Compound	System	Theory	Remark	Fragmentation energy at 0 K [eV]
the gas-phase dissociation YCp⁺ → Y + Cp⁺	-	ωB97M-V//ωB97X-D3(BJ)	not checked against measurements; an atom's spin-orbit lowering may be too small	6.82
gas-phase unimolecular decomposition of the TaOBr₂ cation to TaOBr + Br⁺	-	ωB97M-V//ωB97X-D3(BJ)	not checked against measurements; a ground state's spin is unsure	7.67
the gas-phase dissociation Sn(OH)(Me-amd)⁺ → Sn(Me-amd)⁺ + OH	Me-amd: N,N'-dimethylacetamidinato	ωB97M-V//ωB97X-D3(BJ)	not checked against measurements	2.12
loss of Cl⁻ from gaseous TaCl₅(NH₃)⁻ to give TaCl₄(NH₃)	-	ωB97M-V//ωB97X-D3(BJ)	not checked against measurements	2.49
unimolecular decomposition MoH₂Cl⁻ → Cl + MoH₂⁻ in vacuum	-	ωB97M-V//ωB97X-D3(BJ)	not checked against measurements	4.92
loss of H⁻ from gaseous SnH₃(NH₂)⁻ to give SnH₂(NH₂)	-	ωB97M-V//ωB97X-D3(BJ)	not checked against measurements; the ion is at best metastable	1.98
gas-phase dissociation SiCl3(OtBu)⁻ → SiCl2(OtBu)⁻ + Cl	-	ωB97M-V//ωB97X-D3(BJ)	not checked against measurements	2.57
unimolecular decomposition GeBr₃⁻ → Br + GeBr₂⁻ in vacuum	-	ωB97M-V//ωB97X-D3(BJ)	not checked against measurements	3.62
neutral loss of H from rearranged gaseous ZrHCl₃⁺ yielding the fragment ion ZrCl₃⁺	-	ωB97M-V//ωB97X-D3(BJ)	not checked against measurements	0.95
gas-phase fragmentation reaction [WO₂(NH₂)₂]⁺ → [NH₂]⁺ + WO₂(NH₂)	-	ωB97M-V//ωB97X-D3(BJ)	not checked against measurements	5.49
gas-phase dissociation ZnCpEt⁺ (rearranged) → ZnEt + Cp⁺	-	ωB97M-V//ωB97X-D3(BJ)	not checked against measurements	3.24
gas-phase dissociation InMe2Cl⁻ → InMeCl⁻ + CH3	-	ωB97M-V//ωB97X-D3(BJ)	not checked against measurements	1.41
unimolecular decomposition GeH₂I⁻ → I + GeH₂⁻ in vacuum	-	ωB97M-V//ωB97X-D3(BJ)	not checked against measurements	3.24
NH₂⁻ loss from AlF₂(NH₂)⁻ to form AlF₂ in the gas phase	-	ωB97M-V//ωB97X-D3(BJ)	not checked against measurements	4.20
gas-phase fragmentation of BS⁺ to S⁺ and neutral B	-	ωB97M-V//ωB97X-D3(BJ)	not checked against measurements	5.07
NH₂⁻ loss from MoO₂(NH₂)⁻ to form MoO₂ in the gas phase	-	ωB97M-V//ωB97X-D3(BJ)	not checked against measurements	5.23
elimination of a neutral Rh atom from gaseous Rh(NH₂)⁻ to form NH₂⁻	-	ωB97M-V//ωB97X-D3(BJ)	not checked against measurements; spin-contaminated; a ground state's spin is unsure; an atom's spin-orbit lowering may be too small	2.74
the gas-phase dissociation MoOCl(NEt2)⁻ → MoOCl + NEt2⁻	-	ωB97M-V//ωB97X-D3(BJ)	not checked against measurements	4.08
gas-phase dissociation SiMe3(OtBu)⁺ → SiMe3⁺ + OtBu	-	ωB97M-V//ωB97X-D3(BJ)	not checked against measurements	2.18
bond scission of CoBr⁺ in vacuum leading to separated Co⁺ and Br	-	ωB97M-V//ωB97X-D3(BJ)	not checked against measurements; the double hybrid and the other functionals disagree; includes a large, rough spin-orbit shift	2.18
gas-phase cleavage of the parent ion GaF₂Br⁺ into the fragment ion GaFBr⁺ and atomic F	-	ωB97M-V//ωB97X-D3(BJ)	not checked against measurements	2.20
gas-phase dissociation Al(EtCp)Me⁻ (rearranged) → AlMe + EtCp⁻	-	ωB97M-V//ωB97X-D3(BJ)	not checked against measurements	1.30
the gas-phase dissociation Rh(acac)(C2H4)⁺ → Rh(acac)⁺ + C2H4	acac: acetylacetonato	ωB97M-V//ωB97X-D3(BJ)	not checked against measurements	1.71
unimolecular decomposition NbF₅⁻ → F + NbF₄⁻ in vacuum	-	ωB97M-V//ωB97X-D3(BJ)	not checked against measurements	5.53